the reaction Ru(dmpd)* → Ru* + dmpd* on Ru(10-15), dmpd: 2,4-dimethylpentadienyl by r2SCAN+rVV10//rev-vdW-DF2 (remark: the same calculation in rev-vdW-DF2 missed its lab check; an earlier saddle may be higher) → activation barrier relative to the adsorbed reactant 0.26 eV
the reaction CH2CHC* → CHCHC* + H* on Si-terminated NiSi2(111) by rev-vdW-DF2 (remark: this method missed its lab check) → activation barrier relative to the adsorbed reactant 1.43 eV
CH3C(O)CH2O(ads) → CH2C(O)CH2O(ads) + H(ads) on the Cu(111) surface by rev-vdW-DF2 (remark: this method missed its lab check) → activation barrier relative to the adsorbed reactant 1.17 eV
NiSi(010) surface step CH3NCH(ad) → CH2NCH(ad) + H(ad) (Ni/Si-terminated, cell edges b < a < c) by optB88-vdW//rev-vdW-DF2 (remark: the same calculation in rev-vdW-DF2 missed its lab check) → activation barrier relative to the adsorbed reactant 0.80 eV
N(CH3)2* + NH* formation from CH3N(CH3)NH* on the (10-11) plane of ε-TaN with a terminating N layer by optB88-vdW//rev-vdW-DF2 (remark: the same calculation in rev-vdW-DF2 missed its lab check) → activation barrier relative to the adsorbed reactant 0.23 eV
CFCOH(ads) → CFCO(ads) + H(ads) on the Rh(211) surface by r2SCAN+rVV10//rev-vdW-DF2 (remark: the same calculation in rev-vdW-DF2 missed its lab check; the slab's lower magnetic state isn't used) → activation barrier relative to the adsorbed reactant 0.94 eV, transition-state level on the energy profile, with the gas-phase reactant as zero -4.30 eV
the reaction Mo(N(CH3)2)2* → Mo(N(CH3)2)* + N(CH3)2* on Si-terminated Mo3Si(110) by r2SCAN+rVV10//rev-vdW-DF2 (remark: the same calculation in rev-vdW-DF2 missed its lab check) → activation barrier relative to the adsorbed reactant 0.77 eV
Al(N(CH3)2)2Br* → Al(N(CH3)2)2* + Br* on the Al-terminated γ-TiAl(110) surface by RPBE//rev-vdW-DF2 → activation barrier relative to the adsorbed reactant 0.29 eV, transition-state level on the energy profile, with the gas-phase reactant as zero -1.11 eV
reaction Mo((CH3)3CN)2(N(CH3)2)2* → Mo((CH3)3CN)2(CH3NCH2)(N(CH3)2)* + H* on Mo(110) precovered with 1.7 N(CH3)2 per nm², slab area 1.75 × 10⁻¹⁴ cm² per cell by optB88-vdW//rev-vdW-DF2 (remark: the same calculation in rev-vdW-DF2 missed its lab check on clean surfaces' barriers) → activation barrier relative to the adsorbed reactant 0.65 eV, transition-state level on the energy profile, with the gas-phase reactant as zero -3.59 eV, ΔETS relative to the clean surface (gas-phase reference for both) 0.60 eV
CH3CH(CH2)CH3* → CH3C(CH2)CH3* + H* on the Al-terminated Al3Ta(110) surface by r2SCAN+rVV10//rev-vdW-DF2 (remark: the same calculation in rev-vdW-DF2 missed its lab check) → activation barrier relative to the adsorbed reactant 1.00 eV
the reaction WO2F2* → WO2F* + F* on W(110) by RPBE//rev-vdW-DF2 → activation barrier relative to the adsorbed reactant 0.73 eV, transition-state level on the energy profile, with the gas-phase reactant as zero -1.51 eV
HN(CH3)2* dissociation to CH3NHCH2* + H* on Si-terminated RhSi(011), a MnP-type structure indexed with b < a < c by r2SCAN+rVV10//rev-vdW-DF2 (remark: the same calculation in rev-vdW-DF2 missed its lab check) → activation barrier relative to the adsorbed reactant 1.51 eV, transition-state level on the energy profile, with the gas-phase reactant as zero -0.28 eV
C2H4(ads) → CH2CH(ads) + H(ads) on the Ir(111) surface by optB88-vdW//rev-vdW-DF2 (remark: the same calculation in rev-vdW-DF2 missed its lab check) → activation barrier relative to the adsorbed reactant 0.40 eV, transition-state level on the energy profile, with the gas-phase reactant as zero -0.95 eV
SiF2(ads) → SiF(ads) + F(ads) on Si-terminated tetragonal MoSi2(112) by rev-vdW-DF2 (remark: this method missed its lab check; the surface itself rearranges) → activation barrier relative to the adsorbed reactant 0.62 eV, transition-state level on the energy profile, with the gas-phase reactant as zero -1.16 eV
Al(C2H5)I2* → Al(C2H5)I* + I* on Al/Sc-terminated Al3Sc(111) by optB88-vdW//rev-vdW-DF2 (remark: the same calculation in rev-vdW-DF2 missed its lab check) → activation barrier relative to the adsorbed reactant 0.13 eV, transition-state level on the energy profile, with the gas-phase reactant as zero -2.25 eV
reaction Cu(hfac)(vtms)* → Cu(CF3C(O)CC(CF3)O)(vtms)* + H* on Al-terminated θ-CuAl2(001) precovered with 15.9 Al per nm², 1.83 nm² cell, hfac: hexafluoroacetylacetonate, vtms: vinyltrimethylsilane, SiC5H12 by r2SCAN+rVV10//rev-vdW-DF2 (remark: the same calculation in rev-vdW-DF2 missed its lab check on clean surfaces' barriers; the surface itself rearranges; a bond is so stretched that an adsorbate may be little more than its pieces; an adsorbed state may be short-lived; it may split as it lands; the barrier may be far too high, as the path may not begin at the reactant's lowest pose) → activation barrier relative to the adsorbed reactant 2.73 eV
surface reaction SiClN(CH3)2(a) → N(CH3)2(a) + SiCl(a) over Ni-terminated Ni2Si(100) (δ phase, axes b < a < c) by RPBE//rev-vdW-DF2 → activation barrier relative to the adsorbed reactant 1.10 eV
loss of the CH3CH(CH3)O ligand from Al(CH3CH(CH3)O)(CH3)* to form Al(CH3)* and CH3CH(CH3)O* on the Al-terminated (110) surface of Al3Ti by RPBE//rev-vdW-DF2 (remark: the saddle has no imaginary mode on a rigid slab) → activation barrier relative to the adsorbed reactant 0.61 eV
amidinate ligand loss Al(Me-amd)(CH3)* → Al(CH3)* + Me-amd* on mixed Al/Ni-terminated NiAl(110), Me-amd: N,N'-dimethylacetamidinate by r2SCAN+rVV10//rev-vdW-DF2 (remark: the same calculation in rev-vdW-DF2 missed its lab check; DFT didn't follow the whole path) → activation barrier relative to the adsorbed reactant 0.48 eV
MoNF2* → MoF2* + N* on the Mo/N-terminated β-Mo2N(001) surface by rev-vdW-DF2 (remark: this method missed its lab check; the saddle has no imaginary mode on a rigid slab; the barrier may be too low, as DFT didn't follow the whole path) → activation barrier relative to the adsorbed reactant 1.19 eV
the reaction Ti(N(CH3)2)2* → Ti(N(CH3)2)* + N(CH3)2* on Si-terminated C54-TiSi2(111) by optB88-vdW//rev-vdW-DF2 (remark: the same calculation in rev-vdW-DF2 missed its lab check) → activation barrier relative to the adsorbed reactant 0.21 eV
reaction cyclo[CH(SiH)CHCHCHCH]* → cyclo[CH(Si)CHCHCHCH]* + H* on Si-terminated TiSi(210) (axes b < c < a) by RPBE//rev-vdW-DF2 → activation barrier relative to the adsorbed reactant 0.65 eV
the reaction SiH3* → SiH2* + H* on Co/Si-terminated CoSi(100) by rev-vdW-DF2 (remark: this method missed its lab check) → activation barrier relative to the adsorbed reactant 0.20 eV
SiH2F2* → SiHF2* + H* on the Si-terminated TaSi2(10-12) surface by optB88-vdW//rev-vdW-DF2 (remark: the same calculation in rev-vdW-DF2 missed its lab check) → activation barrier relative to the adsorbed reactant 0.11 eV, transition-state level on the energy profile, with the gas-phase reactant as zero -0.56 eV
dissociation of adsorbed 1,3-cyclohexadiene into adsorbed cyclo[CCHCH2CH2CHCH] and adsorbed H on Co(0001), chd: 1,3-cyclohexadiene by RPBE//rev-vdW-DF2 → activation barrier relative to the adsorbed reactant 0.68 eV, transition-state level on the energy profile, with the gas-phase reactant as zero 0.70 eV
the reaction O2* → 2 O* on Al/Co-terminated CoAl(110) by r2SCAN+rVV10//rev-vdW-DF2 (remark: the same calculation in rev-vdW-DF2 missed its lab check; it probably has a faster way to split; the slab's lower magnetic state isn't used) → activation barrier relative to the adsorbed reactant 0.09 eV, transition-state level on the energy profile, with the gas-phase reactant as zero -2.07 eV
CH3CH(CH3)NCH* → CH3C(CH3)NCH* + H* on the Si-terminated CoSi2(111) surface by r2SCAN+rVV10//rev-vdW-DF2 (remark: the same calculation in rev-vdW-DF2 missed its lab check) → activation barrier relative to the adsorbed reactant 1.20 eV